First-principles data

| Compound | Symmetry | System | Functional | Work function Φ [eV] |
|---|---|---|---|---|
| Pt5AgZn6 | Cmmm | (010) surface, 18.0 Å film | PBEsol | 4.87 |